Computed values

At the r2SCAN meta-GGA level, wolframite NiWO4 (remark: doubtful) shows a directional harmonic mean hole mass ⟨1/mh*⟩⁻¹ of 2.293 mₑ.
According to DFT (PBE), In6NP5 [C222] has a formation energy of -0.12 eV/atom.